## rhombohedral bismuth iron oxide (BiFeO$_{3}$) (#161)
PBEsol results
remark: not the ground state
net magnetic moment μ: 0.64 μ_B/atom
measured: BiFeO3 (perovskite): saturation moment per atom 0.01 μB (in a saturating field, 5 K, weak ferromagnetism of canted antiferromagnet, epitaxial film, SQUID magnetometry)